crystal; space group; case; method; remark; result
SnGeSiN4; Imma; Al substituting for Ge, 1 in 4; PBE; -; substitution energy -1.31 eV
Ge₃Si₃N₈; Pm; Al(Si) (site 1 of 3), site fraction 1/6; r2SCAN; doubtful: it includes the strain energy of another functional's geometry; substitution energy 1.19 eV
BaPbTi₂O₆; I4mm; -; PBEsol; -; maximum phonon frequency at Γ (simulation cell) 783.7 cm^-1
LaYSi; I4/mmm; neutral V(Y), 30-atom supercell, referenced to the pure elements; PET-MAD-S 1.6 (machine-learned potential); -; defect formation energy 0.51 eV